Calculated properties

* a-InGaZnO4 surface at a coverage of 6.9 OH/nm², band of the O-H stretch of weakly hydrogen-bonded OH bonded to Ga (one mode per cell) at the reacting site before the step O-H* + Si2Cl6 → O-Si(SiCl3)Cl2* + HCl (SiCl3 = trichlorosilyl), supercell cross-section 1.2 nm²: PBEsol (remark: such values missed their lab check in r2SCAN+rVV10; one small patch, and a learned potential made the glass) harmonic vibrational frequency 3478 cm^-1
* the reaction CH2N* → CH2* + N* on Al-terminated D023-ZrAl3(110): harmonic transition-state theory on r2SCAN+rVV10//rev-vdW-DF2 (remark: the same calculation in rev-vdW-DF2 missed its lab check on barriers) log10 k_fwd (s⁻¹) at 200 °C -1.2, log10 k_fwd (s⁻¹) at 300 °C 1.3, log10 k_fwd (s⁻¹) at 400 °C 3.1, log10 of the reverse rate coefficient in s⁻¹ per surface site at 300 °C, for unit coverages of the reacting species -5.9
* cubic BN (F-43m) with a 1.56% Be fraction on the B sublattice (1.3×10²¹ cm⁻³), periodic dopants in the neutral charge state, lattice vectors of the r2SCAN-relaxed undoped host, spin-orbit effects omitted: r²SCAN (remark: not checked against measurements) EV − EF (undoped host with the same number of holes in jellium) 0.202 eV
* CH3CH2I* dissociation to CH3CHI* and H* on Ir(111) with 1.9 preadsorbed methylcyclopentadienyl groups per nm², cell cross-section 1.61 nm^2: optB88-vdW//rev-vdW-DF2 (remark: the same calculation in rev-vdW-DF2 missed its lab check on clean surfaces' barriers; the barrier may be too high, as the path starts above the reactants' lowest state) transition-state energy relative to the adsorbed reactant 1.16 eV, reverse activation energy relative to the separately adsorbed products 1.24 eV
* gaseous Hf(CH3)3Cp: ωB97X-D3(BJ) permanent electric dipole moment (μ) 1.34 D
* clean monoclinic HfO2(-111) slab, C atom (in C2H5; bonded to 2 H and C, and to Hf of the surface) of the adsorbed product of the step GaEt3 → GaEt2* + Et*, adsorbate coverage of 0.76 per nm²: r2SCAN ΔSCF on r2SCAN+rVV10 geometries (remark: its lab check passed, but had no case like this; the product may have lower forms) C 1s BE (vs. E_vac of the adsorbate-free surface, one-point calibration to experiment) 287.51 eV
* the reaction H2O* → OH* + H* on Ru(0001) precovered with 1.3 hfac per nm², 1.59 nm² cell, hfac: hexafluoroacetylacetonate: optB88-vdW//rev-vdW-DF2 (remark: the same calculation in rev-vdW-DF2 missed its lab check on clean surfaces' barriers; the barrier may be too high, as the path starts above the reactants' lowest state; the clean surface's cell may differ in width) transition-state destabilization relative to the clean surface, both energies referenced to the gas (positive = less stable) -0.04 eV
* amorphous In-Ga-Zn-O (In:Ga:Zn = 10:1:1), O atom (bonded to 3 In; 1.73 Å from the defect) at interstitial H (charge -1; as a hydroxyl; nearest metals In at 2.7 Å, In at 2.8 Å, In at 2.8 Å, In at 3.0 Å and In at 3.0 Å): HSE06 on r2SCAN geometries (remark: such values missed their lab check; a learned potential made the glass; metals trap two of the electrons, and in HSE06 such forms are almost never as stable as charge +1; includes a lasting rearrangement of the glass) ¹⁷O quadrupolar coupling constant C_Q 3.43 MHz